Relaxed structures from a DFT study of N on O's site near the interface of amorphous HfO2 on amorphous InGa3Zn2O8

They can include metastable forms and reference structures, such as a clean host or a free molecule. Learned potentials proposed many of the starting structures, and made any amorphous part.

A periodic cell (Ga30Hf40In10NO159Zn20, charge +5), relaxed in r2SCAN:
260
Lattice="11 0 0 0 11 0 0 0 25.96" pbc="T T T"
Ga 0.894 4.933 0.194
O 0.607 1.394 0.43
Ga 1.847 9.376 0.559
O 4.406 10.956 0.641
O 4.551 5.753 0.754
O 0.621 8.033 0.818
Zn 4.848 1.862 0.937
O 3.483 8.474 0.926
In 9.701 2.463 1.038
O 10.284 5.866 0.965
O 7.725 9.963 1.357
O 1.839 5.604 1.69
O 7.233 5.877 1.706
Zn 7.311 0.851 1.77
Zn 7.142 7.97 1.771
In 9.808 9.851 1.872
O 1.02 10.364 1.949
Zn 5.74 4.579 2.023
Ga 1.406 1.317 2.145
O 3.189 1.968 2.058
Ga 4.571 9.78 2.099
O 6.217 2.631 2.173
Zn 2.689 3.843 2.246
Ga 0.478 6.84 2.318
In 3.478 6.813 2.433
O 9.135 7.836 2.35
O 9.386 0.888 2.47
O 0.787 3.135 2.518
Ga 8.933 5.549 2.522
O 8.906 3.679 2.554
O 5.305 8.091 2.834
O 5.81 0.071 3.007
O 4.138 4.755 3.268
O 1.68 7.894 3.261
O 3.387 10.219 3.458
Zn 4.12 1.088 3.623
O 10.582 5.8 3.584
Zn 7.53 2.885 3.653
Ga 1.573 9.735 3.717
O 1.161 0.766 4.047
Ga 0.282 4.139 3.993
O 10.236 9.682 4.171
O 8.133 6.045 4.25
In 10.053 0.856 4.495
In 9.009 7.932 4.485
Ga 6.718 10.623 4.514
O 3.618 6.87 4.687
Ga 5.482 7.824 4.694
O 7.088 8.869 4.787
O 7.967 1.002 4.919
O 10.256 2.989 5.047
Ga 3.539 4.981 5.016
O 3.659 2.166 5.105
O 1.721 4.636 5.102
O 6.673 3.536 5.229
Ga 7.257 5.214 5.583
O 1.674 9.412 5.6
O 5.879 6.384 5.769
In 1.95 1.329 5.919
Ga 2.717 7.966 5.86
O 5.811 0.212 6.022
Zn 5.048 2.881 6.166
O 4.5 8.66 6.283
Zn 10.895 9.367 6.351
O 9.688 7.857 6.483
O 10.824 0.391 6.558
Ga 7.394 1.162 6.718
Ga 10.365 3.277 6.844
O 3.915 4.494 6.806
Zn 1.584 5.102 7.05
Ga 4.665 10.311 7.123
O 3.028 0.164 7.35
O 1.117 2.73 7.259
O 8.092 5.212 7.262
O 1.99 7.069 7.284
Zn 5.377 7.18 7.41
O 10.689 4.966 7.492
Ga 9.521 6.395 7.544
O 6.207 2.25 7.63
O 8.995 2.269 7.628
O 8.254 10.695 7.6
Ga 9.867 0.483 8.166
O 7.032 7.581 8.433
Ga 7.418 9.351 8.538
In 7.532 3.678 8.581
O 0.19 9.779 8.597
Ga 2.002 10.312 8.635
Ga 4.049 4.555 8.713
O 5.705 10.172 8.693
O 4.351 6.615 8.939
Zn 1.716 2.364 8.975
Ga 2.573 7.21 9.055
O 3.256 9.066 9.114
O 3.671 2.74 9.221
O 2.256 5.214 9.237
Zn 5.389 1.609 9.31
O 5.804 4.567 9.325
O 9.921 7.013 9.309
O 1.887 0.579 9.944
O 9.823 0.86 9.999
Ga 10.65 8.636 9.988
O 8.671 9.305 10.018
O 7.127 2.296 10.146
In 6.218 6.479 10.06
O 1.324 7.688 10.401
Ga 4.497 9.78 10.353
O 8.136 5.058 10.53
O 1.005 2.92 10.736
Ga 9.729 5.868 10.682
O 4.705 0.545 10.774
Ga 1.742 4.622 10.908
Ga 8.28 1.152 10.954
O 5.924 8.656 11.029
Zn 0.405 0.277 11.07
In 3.19 1.914 11.261
Ga 7.555 9.322 11.438
O 0.113 5.237 11.639
Zn 7.348 3.701 11.715
O 3.335 4.034 11.66
O 0.036 9.314 11.852
O 5.441 6.268 11.954
O 3.475 9.087 11.994
O 7.397 10.963 12.127
Ga 1.748 8.22 12.195
O 8.511 2.241 12.434
In 10.492 2.917 12.384
N 9.282 7.313 12.413
Ga 4.635 4.796 12.625
Zn 5.069 7.982 12.718
O 8.224 7.977 12.674
O 0.101 0.972 12.803
O 2.106 6.486 12.949
O 2.835 1.012 13.037
O 6.015 3.612 13.022
O 9.949 7.077 13.417
O 1.232 3.473 13.53
Zn 10.294 10.33 13.484
Zn 3.273 10.202 13.627
O 9.674 4.353 13.748
Hf 0.547 5.288 13.872
Hf 7.106 0.962 14.082
O 1.951 8.656 14.202
O 4.381 5.246 14.443
Hf 1.52 1.541 14.474
O 8.69 10.774 14.524
O 4.914 8.082 14.624
Hf 3.168 6.958 14.784
O 5.415 1.969 14.967
Hf 5.795 3.963 15.143
Zn 8.631 6.597 15.149
O 6.03 10.585 15.144
O 0.307 10.816 15.195
O 10.673 2.246 15.315
O 8.054 2.193 15.371
O 7.428 5.097 15.411
O 1.798 5.597 15.418
O 2.903 10.903 15.429
O 10.312 5.773 15.622
O 2.588 2.589 15.756
Hf 9.36 3.836 15.788
Hf 9.597 0.779 16.075
O 8.027 8.076 16.052
Hf 6.14 8.833 16.322
Hf 1.414 9.46 16.269
Hf 4.593 0.715 16.367
O 2.641 7.714 16.618
O 10.931 8.067 16.769
O 0.151 3.98 17.108
O 5.525 3.989 17.114
Hf 0.771 6.212 17.13
O 5.494 7.196 17.41
O 4.695 9.79 17.39
Hf 1.993 3.127 17.523
O 10.065 10.396 17.521
O 8.537 4.375 17.575
O 6.049 1.163 17.709
O 9.495 1.898 17.827
Hf 9.082 8.55 17.83
Hf 6.861 5.612 17.877
O 7.341 9.675 17.93
O 3.603 1.838 18.003
O 2.142 10.091 17.953
O 2.334 5.038 18.08
Hf 3.659 8.141 18.449
O 1.062 1.668 18.577
O 8.222 6.886 18.671
Hf 5.383 2.838 18.886
Hf 10.064 3.685 18.901
O 10.783 5.784 18.882
O 1.694 7.597 19.054
Hf 10.267 0.527 19.209
Hf 6.636 0.077 19.388
Hf 2.78 0.458 19.434
O 6.138 4.8 19.485
O 10.131 8.432 19.582
O 3.917 6.555 19.713
O 7.068 2.155 19.841
Hf 1.836 5.714 19.999
O 3.555 9.505 20.02
O 4.778 0.984 20.069
O 8.555 10.836 20.128
O 0.86 3.897 20.195
O 8.835 4.572 20.183
O 0.866 10.779 20.248
O 4.237 3.482 20.442
O 9.95 2.155 20.457
Hf 9.487 6.507 20.462
Hf 0.891 8.79 20.61
O 6.287 9.829 21.008
O 2.429 1.647 21.134
Hf 4.792 5.369 21.223
O 0.428 6.78 21.315
O 8.124 7.708 21.341
Hf 7.705 3.326 21.375
Hf 0.634 2.37 21.57
O 2.723 5.633 21.786
Hf 4.474 9.076 21.882
Hf 8.226 9.656 21.867
Hf 4.277 2.054 22.044
O 6.675 4.931 22.027
O 10.361 9.467 22.001
O 5.38 7.219 22.054
O 2.368 8.462 22.074
O 9.168 5.659 22.416
O 6.295 2.188 22.507
O 4.257 10.994 22.527
O 4.29 4.011 22.917
O 8.776 2.848 22.998
Hf 7.306 6.7 22.966
O 0.562 3.549 23.15
Hf 1.713 6.82 23.126
O 0.496 0.998 23.248
O 7.336 8.722 23.53
O 8.765 10.809 23.525
Hf 10.755 10.212 23.812
Hf 9.695 4.45 23.937
O 0.432 8.261 24.014
O 4.312 8.943 24.026
O 3.228 1.77 24.054
Hf 7.16 2.202 24.422
O 3.166 6.375 24.431
O 0.37 5.843 24.521
O 5.857 5.973 24.496
O 6.119 0.331 24.645
Hf 3.973 10.888 24.562
Hf 1.322 2.224 24.71
O 8.594 6.478 24.696
Hf 4.199 4.5 24.809
O 1.942 10.374 24.99
O 8.127 3.882 25.172
Hf 7.555 10.006 25.184
O 5.494 3.028 25.408
Hf 10.243 7.408 25.417
Hf 4.703 7.484 25.373
O 9.665 9.442 25.544
O 10.748 3.544 25.551
O 2.396 3.854 25.597
Zn 7.268 5.473 25.812
O 8.218 1.233 25.91
O 6.365 8.399 25.949

A periodic cell (Ga30Hf40In10NO159Zn20, charge +5), relaxed in HSE06:
260
Lattice="11 0 0 0 11 0 0 0 25.96" pbc="T T T"
Ga 0.891 4.943 0.178
O 0.604 1.408 0.444
Ga 1.839 9.376 0.562
O 4.423 10.961 0.636
O 4.545 5.765 0.755
O 0.622 8.029 0.803
Zn 4.84 1.874 0.935
O 3.48 8.483 0.919
In 9.699 2.455 1.033
O 10.278 5.878 0.954
O 7.736 9.963 1.344
O 1.832 5.604 1.672
O 7.238 5.872 1.704
Zn 7.31 0.845 1.764
Zn 7.144 7.964 1.762
In 9.798 9.851 1.887
Zn 5.728 4.59 2.03
O 1.002 10.36 1.951
O 3.18 1.967 2.055
Ga 4.578 9.782 2.087
Ga 1.399 1.319 2.156
O 6.21 2.636 2.175
Zn 2.676 3.844 2.253
Ga 0.473 6.835 2.3
In 3.466 6.818 2.417
O 9.138 7.843 2.358
O 9.387 0.887 2.474
O 0.801 3.13 2.55
O 8.911 3.674 2.537
Ga 8.938 5.543 2.517
O 5.289 8.091 2.827
O 5.816 0.067 3.009
O 1.685 7.892 3.224
O 4.114 4.771 3.272
O 3.39 10.222 3.434
Zn 4.116 1.089 3.611
Zn 7.531 2.893 3.644
O 10.588 5.789 3.563
Ga 1.595 9.727 3.695
Ga 0.278 4.137 4.006
O 1.152 0.75 4.054
O 10.186 9.684 4.182
O 8.153 6.035 4.252
In 10.046 0.851 4.495
In 8.98 7.932 4.481
Ga 6.716 10.626 4.518
O 3.607 6.887 4.686
Ga 5.466 7.831 4.684
O 7.07 8.868 4.766
O 7.966 0.992 4.934
O 10.257 2.978 5.049
Ga 3.521 5.009 5.018
O 3.658 2.118 5.125
O 1.711 4.646 5.118
O 6.667 3.553 5.21
Ga 7.252 5.222 5.577
O 1.66 9.392 5.565
O 5.882 6.398 5.751
In 1.946 1.304 5.918
Ga 2.721 7.977 5.87
O 5.82 0.193 6.035
Zn 5.052 2.883 6.148
O 4.496 8.663 6.284
Zn 10.873 9.365 6.299
O 9.69 7.831 6.463
O 10.799 0.37 6.556
Ga 7.397 1.141 6.73
Ga 10.366 3.247 6.846
O 3.932 4.497 6.786
Zn 1.553 5.134 7.049
Ga 4.664 10.308 7.13
O 3.011 0.13 7.344
O 1.102 2.681 7.257
O 8.083 5.211 7.259
O 1.994 7.082 7.289
Zn 5.385 7.181 7.401
O 10.673 4.942 7.49
Ga 9.52 6.383 7.535
O 6.213 2.244 7.621
O 8.99 2.258 7.633
O 8.244 10.68 7.62
Ga 9.861 0.459 8.169
O 7.016 7.577 8.453
In 7.522 3.673 8.563
Ga 7.407 9.342 8.561
O 0.194 9.786 8.621
Ga 4.044 4.559 8.69
O 5.697 10.158 8.697
Ga 2.002 10.31 8.658
O 4.346 6.607 8.923
Zn 1.72 2.367 8.975
Ga 2.579 7.211 9.056
O 3.253 9.068 9.138
O 3.666 2.755 9.228
O 2.255 5.209 9.227
Zn 5.385 1.643 9.318
O 5.802 4.57 9.293
O 9.929 7.004 9.301
O 1.889 0.587 9.954
O 9.805 0.842 9.997
Ga 10.661 8.623 9.988
O 8.665 9.283 10.029
O 7.131 2.313 10.143
In 6.201 6.465 10.051
O 1.331 7.68 10.395
Ga 4.503 9.788 10.359
O 8.127 5.071 10.534
O 0.974 2.924 10.728
Ga 9.729 5.852 10.664
O 4.695 0.556 10.765
Ga 1.729 4.61 10.891
Ga 8.278 1.17 10.954
O 5.926 8.674 11.042
Zn 0.391 0.284 11.064
In 3.185 1.913 11.263
Ga 7.555 9.332 11.446
O 0.115 5.251 11.631
Zn 7.346 3.707 11.722
O 3.313 4.029 11.662
O 0.06 9.306 11.847
O 5.396 6.272 11.921
O 3.471 9.094 12.002
O 7.414 10.975 12.131
Ga 1.756 8.225 12.184
O 8.523 2.257 12.424
In 10.502 2.909 12.406
N 9.256 7.315 12.421
Ga 4.61 4.806 12.622
Zn 5.062 7.981 12.714
O 8.219 7.98 12.678
O 0.118 0.974 12.809
O 2.845 1.029 13.04
O 6.004 3.651 13.024
O 2.095 6.512 12.964
O 9.923 7.072 13.405
O 1.237 3.482 13.524
Zn 10.335 10.328 13.498
Zn 3.263 10.217 13.631
O 9.689 4.344 13.754
Hf 0.547 5.293 13.869
Hf 7.136 0.943 14.1
O 1.967 8.673 14.225
O 4.368 5.253 14.438
Hf 1.538 1.56 14.483
O 8.717 10.762 14.529
O 4.921 8.072 14.625
Hf 3.165 6.969 14.792
O 5.451 1.966 14.973
Hf 5.779 3.967 15.142
Zn 8.62 6.581 15.167
O 6.05 10.577 15.154
O 0.33 10.822 15.209
O 10.696 2.251 15.323
O 8.094 2.166 15.377
O 7.426 5.074 15.41
O 1.789 5.614 15.414
O 2.912 10.934 15.437
O 10.311 5.77 15.621
O 2.589 2.623 15.757
Hf 9.372 3.829 15.791
Hf 9.623 0.776 16.077
O 8.033 8.068 16.067
Hf 6.146 8.815 16.331
Hf 1.434 9.456 16.273
Hf 4.622 0.696 16.371
O 2.646 7.709 16.628
O 10.943 8.071 16.778
O 0.156 3.984 17.116
O 5.535 3.991 17.12
Hf 0.764 6.206 17.128
O 5.507 7.187 17.419
O 4.699 9.781 17.372
Hf 1.999 3.127 17.528
O 10.053 10.393 17.529
O 8.548 4.372 17.576
O 6.057 1.156 17.723
O 9.522 1.897 17.828
Hf 9.081 8.549 17.839
Hf 6.867 5.596 17.89
O 7.334 9.658 17.946
O 3.613 1.836 17.994
O 2.169 10.074 17.958
O 2.324 5.041 18.079
Hf 3.659 8.139 18.458
O 1.083 1.652 18.57
O 8.228 6.877 18.677
Hf 5.385 2.828 18.891
Hf 10.074 3.684 18.905
O 10.792 5.782 18.895
O 1.701 7.602 19.072
Hf 10.28 0.526 19.21
Hf 6.646 0.075 19.401
Hf 2.787 0.453 19.429
O 6.149 4.779 19.496
O 10.126 8.422 19.59
O 3.912 6.54 19.709
O 7.067 2.15 19.853
Hf 1.833 5.717 19.997
O 3.598 9.505 20.015
O 4.78 0.988 20.069
O 8.565 10.833 20.128
O 0.869 3.891 20.191
O 8.844 4.562 20.186
O 0.879 10.764 20.234
O 4.243 3.481 20.445
O 9.98 2.146 20.45
Hf 9.483 6.502 20.463
Hf 0.876 8.784 20.62
O 6.302 9.843 21.024
O 2.432 1.641 21.133
Hf 4.78 5.369 21.227
O 0.426 6.779 21.322
Hf 7.681 3.348 21.375
O 8.133 7.712 21.351
Hf 0.645 2.373 21.573
O 2.717 5.639 21.786
Hf 4.484 9.085 21.883
Hf 8.236 9.658 21.872
Hf 4.274 2.053 22.044
O 6.657 4.945 22.034
O 5.378 7.226 22.047
O 10.368 9.478 22.005
O 2.373 8.464 22.062
O 9.149 5.652 22.412
O 4.259 -0.001 22.533
O 6.286 2.204 22.514
O 4.275 4.011 22.915
O 8.759 2.86 22.987
Hf 7.3 6.708 22.964
Hf 1.717 6.831 23.122
O 0.553 3.544 23.156
O 0.499 1.003 23.257
O 7.342 8.727 23.53
O 8.775 10.804 23.531
Hf 10.762 10.216 23.818
Hf 9.691 4.449 23.931
O 0.437 8.268 24.009
O 4.309 8.948 24.025
O 3.22 1.766 24.059
Hf 7.151 2.214 24.422
O 3.168 6.383 24.429
O 0.368 5.848 24.51
O 5.851 5.983 24.498
O 6.127 0.338 24.643
Hf 3.974 10.891 24.564
Hf 1.319 2.232 24.718
O 8.597 6.483 24.686
Hf 4.194 4.513 24.801
O 1.944 10.381 25.003
O 8.124 3.888 25.157
Hf 7.561 10.009 25.179
O 5.486 3.042 25.406
Hf 10.245 7.412 25.407
Hf 4.701 7.493 25.373
O 9.671 9.441 25.542
O 10.742 3.55 25.557
O 2.392 3.862 25.583
Zn 7.276 5.481 25.805
O 8.214 1.252 25.913
O 6.363 8.405 25.947

A periodic cell (Ga30Hf40In10O160Zn20), relaxed in r2SCAN:
260
Lattice="11 0 0 0 11 0 0 0 25.96" pbc="T T T"
O 6.299 8.371 0.006
Ga 0.846 4.918 0.161
O 0.615 1.46 0.497
Ga 1.807 9.392 0.571
O 4.364 10.95 0.651
O 4.516 5.744 0.764
O 0.515 8.095 0.816
O 10.262 5.868 0.949
O 3.432 8.461 0.918
Zn 4.82 1.859 0.951
In 9.685 2.43 1.057
O 7.689 9.96 1.336
O 1.829 5.598 1.629
O 7.188 5.844 1.729
Zn 7.281 0.839 1.765
Zn 7.095 7.957 1.804
In 9.773 9.824 1.868
O 1.012 10.394 1.943
O 3.197 1.977 2.108
O 6.219 2.619 2.134
Zn 5.696 4.567 2.08
Ga 4.526 9.772 2.114
Ga 1.411 1.328 2.218
Zn 2.675 3.858 2.338
Ga 0.473 6.811 2.272
O 9.055 7.781 2.356
O 9.338 0.881 2.499
O 8.897 3.69 2.51
In 3.459 6.806 2.472
O 0.833 3.158 2.635
Ga 8.915 5.563 2.552
O 5.273 8.088 2.842
O 5.782 0.055 3.03
O 1.673 7.871 3.189
O 4.099 4.776 3.343
O 3.325 10.18 3.456
Zn 7.568 2.87 3.616
O 10.61 5.789 3.569
Zn 4.07 1.026 3.692
Ga 1.469 9.684 3.733
O 10.304 9.641 4.007
O 1.153 0.738 4.087
Ga 0.34 4.171 4.126
O 8.182 6.002 4.299
In 9.098 7.899 4.524
Ga 6.737 10.604 4.522
In 10.071 0.792 4.562
O 3.616 6.912 4.72
Ga 5.516 7.818 4.717
O 7.14 8.841 4.687
O 8.015 0.917 4.992
O 10.276 2.967 5.066
O 6.609 3.526 5.084
O 3.625 2.026 5.213
Ga 3.583 5.041 5.163
O 1.742 4.747 5.259
Ga 7.26 5.135 5.599
O 1.65 9.351 5.596
O 5.893 6.344 5.724
O 5.832 0.182 6.019
In 1.922 1.15 6.033
Ga 2.826 8.03 5.954
Zn 5.091 2.791 6.165
O 4.614 8.635 6.316
O 9.839 7.767 6.446
O 10.828 0.248 6.611
Zn 0.047 9.218 6.731
Ga 7.449 1.021 6.824
O 4.144 4.438 6.834
Ga 10.399 3.297 6.878
Zn 1.41 5.37 7.2
Ga 4.729 10.274 7.169
O 1.097 2.629 7.275
O 7.957 5.13 7.323
O 10.545 5.038 7.378
O 2.122 7.196 7.414
O 3.028 10.979 7.418
Zn 5.713 7.113 7.473
O 6.311 2.247 7.592
O 9.083 2.201 7.625
Ga 9.223 6.525 7.687
O 8.292 10.653 7.803
O 7.433 7.664 8.149
Ga 9.907 0.473 8.265
In 7.693 3.518 8.712
O 0.335 9.678 8.735
O 5.759 10.333 8.682
Ga 4.243 4.507 8.773
O 4.605 6.484 8.9
Ga 7.437 9.329 8.926
Ga 2.137 10.194 8.868
Zn 1.816 2.387 8.969
Zn 5.469 1.388 9.236
O 3.791 2.669 9.173
O 2.362 5.209 9.207
Ga 2.835 7.166 9.175
O 10.007 6.906 9.341
O 3.484 9.014 9.281
O 5.96 4.372 9.645
O 2.017 0.611 10.007
O 9.896 0.886 10.085
O 7.185 1.867 10.076
Ga 10.703 8.491 10.202
O 8.874 9.315 10.232
In 6.503 6.408 10.341
O 8.821 4.059 10.547
O 1.51 7.691 10.454
Ga 4.73 9.719 10.544
O 0.932 2.953 10.605
O 6.344 8.745 10.617
Ga 9.269 5.914 10.764
O 4.844 0.516 10.907
Ga 1.606 4.657 10.854
Zn 0.499 0.408 11.133
Ga 8.299 0.804 11.064
In 3.358 1.912 11.228
Zn 7.075 3.359 11.486
O 3.25 4.024 11.574
O 0.015 5.32 11.585
O 4.875 6.597 11.719
Ga 7.911 8.809 11.814
O 9.598 7.539 11.925
O 0.43 9.524 11.915
In 10.189 3.107 11.991
Ga 1.956 8.296 12.203
O 3.75 9.121 12.158
O 7.705 10.601 12.346
O 8.241 2.049 12.523
Ga 4.432 5.034 12.474
O 10.932 1.232 12.8
O 5.973 4.061 12.813
O 2.841 0.98 13.001
O 2.128 6.563 12.969
Zn 5.373 7.919 13.032
O 7.263 7.891 13.242
O 1.198 3.698 13.342
O 10.044 7.269 13.299
Zn 10.537 10.306 13.505
O 9.677 4.267 13.707
Hf 0.343 5.538 13.719
Zn 3.442 10.248 13.719
Hf 7.436 0.819 14.118
Hf 1.462 1.93 14.1
O 2.035 8.71 14.264
O 4.312 5.313 14.365
Zn 8.376 6.924 14.532
O 5.726 2.089 14.682
O 9.009 10.683 14.72
Hf 3.132 6.965 14.806
Hf 5.835 4.103 14.91
O 4.843 8.089 14.894
O 0.621 10.979 15.117
O 7.473 5.151 15.308
O 6.114 10.659 15.252
O 8.435 2.147 15.352
O 1.682 5.606 15.365
O 2.909 2.427 15.51
O 10.185 5.949 15.515
O 3.371 10.607 15.606
O 0.163 2.417 15.655
Hf 9.317 4.038 15.734
Hf 9.929 0.887 16.112
Hf 4.588 1.105 16.085
O 7.849 7.828 16.193
Hf 1.532 9.516 16.195
Hf 6.126 8.915 16.414
O 2.617 7.675 16.683
O 10.965 8.148 16.689
O 5.529 4.015 16.922
Hf 0.685 6.25 17.032
Hf 1.806 3.077 17.138
O 10.98 4.186 17.124
O 5.403 7.216 17.468
O 10.206 10.424 17.502
O 5.926 1.254 17.597
O 8.452 4.378 17.572
Hf 6.853 5.724 17.739
Hf 9.128 8.54 17.705
O 7.532 9.806 17.812
O 9.476 1.876 17.898
O 3.513 2.01 17.898
O 2.242 10.105 17.929
O 2.201 4.889 18.033
O 5.004 9.714 18.016
O 1.044 1.782 18.462
Hf 3.651 8.156 18.465
Hf 5.303 2.939 18.744
O 8.216 6.927 18.684
Hf 9.993 3.706 18.887
O 10.736 5.85 18.894
O 1.632 7.6 19.047
Hf 6.384 10.978 19.195
Hf 10.046 0.454 19.258
Hf 2.669 0.572 19.304
O 6.037 4.894 19.335
O 10.102 8.521 19.534
O 3.818 6.539 19.69
O 6.914 2.184 19.768
Hf 1.742 5.688 19.911
O 4.623 0.979 19.986
O 3.245 9.489 20.138
O 8.328 10.851 20.116
O 8.777 4.594 20.196
O 0.768 10.86 20.177
O 0.678 3.949 20.299
O 4.233 3.492 20.41
Hf 9.441 6.56 20.422
O 9.84 2.135 20.465
Hf 0.941 8.839 20.54
O 6.124 9.794 20.946
O 2.342 1.696 21.12
Hf 4.723 5.378 21.15
Hf 7.619 3.29 21.289
O 0.373 6.851 21.287
O 8.04 7.728 21.325
Hf 0.534 2.361 21.552
O 2.631 5.622 21.733
Hf 8.065 9.672 21.81
O 6.616 4.934 21.944
Hf 4.353 9.09 21.876
O 10.243 9.535 21.929
Hf 4.211 2.05 21.968
O 5.283 7.217 22.034
O 2.267 8.482 22.174
O 9.112 5.71 22.432
O 4.199 0.009 22.527
O 6.229 2.173 22.487
O 8.709 2.844 22.943
O 4.221 4.001 22.881
Hf 7.223 6.695 22.936
Hf 1.622 6.8 23.072
O 0.485 3.522 23.161
O 0.401 0.981 23.265
O 7.203 8.721 23.505
O 8.631 10.809 23.494
Hf 10.618 10.195 23.741
Hf 9.63 4.433 23.888
O 3.155 1.768 24.044
O 0.308 8.253 23.97
O 4.257 8.957 24.04
Hf 7.112 2.199 24.387
O 3.098 6.37 24.405
O 0.296 5.838 24.501
O 5.784 5.962 24.475
Hf 3.917 10.903 24.565
O 6.063 0.334 24.657
Hf 1.263 2.203 24.707
O 8.488 6.538 24.709
Hf 4.142 4.488 24.765
O 1.907 10.391 25.005
O 8.022 3.925 25.077
Hf 7.471 9.972 25.167
O 5.428 3.012 25.378
Hf 10.169 7.403 25.397
Hf 4.623 7.472 25.365
O 10.661 3.54 25.542
O 2.329 3.852 25.532
O 9.566 9.439 25.5
Zn 7.195 5.491 25.823
O 8.186 1.266 25.894
